Compound; Symmetry; Case; Theory; Remark; Result
NbCrTi4Si2C8; Pm, monoclinic; -; r2SCAN meta-GGA; doubtful; largest spin moment on one atom 1.938 μB
ScAuSn5; P4/mmm, tetragonal; -; DFT-LDA; doubtful; density of states within about 0.2 eV of the Fermi level 0.511 states/eV per atom
TlAlF6; R-3, rhombohedral; -; WC; -; hole mass (harmonic mean over directions) 2.713 m_e
CTe2; Pbcn; +1.6% biaxial strain in the (001) plane, other dimensions held; r2SCAN meta-GGA; -; calculated band gap 1.30 eV
ordered InP0.2As0.8; I-4, tetragonal; at a pressure of 3 GPa; BEEF-vdW; -; volume 27.9 Å³ per atom
In2GeS5; P1; -; PET-MAD-S 1.6 (machine-learned potential); -; formation energy -0.55 eV per atom
KYNiCl6; P312, trigonal; -; PET-OMat-S (machine-learned potential); -; lowest optical phonon at the zone centre (negative if imaginary) 49.66 cm⁻¹
EuNi4Sb2; I4/mcm, tetragonal; -; MACE-MPA-0 (machine-learned potential); -; formation energy -0.40 eV per atom
Ca2IrGaO6; C2/m; +1.5% biaxial strain in the (010) plane; r2SCAN meta-GGA; -; net magnetic moment 0.20 μB per atom
Sc3Ir2Zn; P4/mmm; on the lattice of Sc3Co2Zn; PET-OMat-S (machine-learned potential); -; bulk modulus 158 GPa
La2Rh4Si4ON; P4/mmm, tetragonal; -; MACE-MPA-0 (machine-learned potential); -; formation energy -1.36 eV per atom
Ga2Al2P3Sb; Cm, monoclinic; -; MACE-MPA-0+D3(BJ) (machine-learned potential); -; lowest optical phonon at the zone centre (negative if imaginary) 61.67 cm⁻¹
LaLuCu2O6; R32; -; DFT (PBEsol); -; volume 10.9 Å³ per atom
Pd8Ni3Pt; P1, triclinic; under uniaxial strain of -1.6% in the [100] direction; r2SCAN meta-GGA; -; net magnetic moment 0.49 μB per atom
SnCd3SeTe3; Amm2, orthorhombic; -; PET-MAD-S 1.6 (machine-learned potential); -; lowest optical phonon at the zone centre (negative if imaginary) 18.86 cm⁻¹
YAlO2S; P4mm, tetragonal; -3.6% isotropic strain within the (001) plane; r2SCAN meta-GGA; -; "onset of strong absorption (10 per μm) 4.713 eV; reflectance at 589 nm 13.80 %; refractive index at 589 nm 2.182; extinction coefficient at 589 nm 0.000; refractive index at 193 nm 2.869; extinction coefficient at 193 nm 0.961"